With HSE06 ΔSCF on r2SCAN geometries, we obtain for a Ga atom (neighbours O at 1.81, 1.81, 1.91 and 2.00 Å; nearest metal In at 2.85 Å; 2.14 Å from the defect) at an O vacancy (charge +2; the missing O was bonded to 2 In and 1 Ga; nearest metals Ga at 2.1 Å, In at 2.4 Å, In at 2.4 Å, Zn at 2.9 Å and In at 3.5 Å) in amorphous In-Ga-Zn oxide (In:Ga:Zn = 10:1:1) (remark: not checked against measurements; a learned potential made the glass; without the cell's charged background, about 0.2 eV higher per unit of positive charge) a gallium 2p core-level binding energy minus its mean value in the film without defects of 0.40 eV.

With HSE06 ΔSCF, we obtain for a Ga atom (bonded to 5 O at 1.88 to 2.05 Å; 2.4 Å from the defect's centre; 2.6 Å into the amorphous InGaZnO4 from the interface) at an O vacancy (charge +2; 0.9 Å into the amorphous InGaZnO4 from the interface) in a stack of amorphous HfO2 on an amorphous InGaZnO4 substrate (remark: atoms' shifts narrowly missed their lab check; one small model of the interface; includes a wider rearrangement of the stack) a Ga 2p CLS vs. the same atom with the defect absent of 0.62 eV.

Calculations on a Ga atom (with a share of the trapped electrons; neighbours O at 1.85, 1.92 and 1.92 Å; nearest metal In at 2.57 Å; 5.11 Å from the defect) at an O vacancy holding one H (charge -1; as H on metal; the missing O was bonded to 1 In and 3 Ga; nearest metals Ga at 1.4 Å, Ga at 2.0 Å, Ga at 2.3 Å, In at 3.1 Å and Ga at 3.3 Å) in amorphous indium-gallium oxide (1:2 In:Ga) with HSE06 ΔSCF on r2SCAN geometries (remark: not checked against measurements; a learned potential made the glass; metals trap two of the electrons, and in HSE06 such forms are almost never as stable as charge +1; without the cell's charged background, about 0.2 eV higher per unit of positive charge) yield a gallium 2p core-level binding energy minus its mean value in the film without defects of -0.67 eV.

With r2SCAN ΔSCF, we obtain for a Ga atom (with a share of the trapped electrons; neighbours O at 1.85, 1.90 and 1.93 Å; nearest metal Ga at 2.48 Å; 1.8 Å from the defect) at an O vacancy (charge 0; the missing O was bonded to 1 In and 2 Ga; nearest metals Ga at 1.5 Å, Ga at 1.8 Å, In at 2.9 Å, In at 2.9 Å and Zn at 3.2 Å) in amorphous indium gallium zinc oxide with an atomic ratio of In:Ga:Zn = 1:2:1 (remark: not checked against measurements; a learned potential made the glass) a gallium 2p core-level binding energy minus its mean value in the film without defects of -0.45 eV.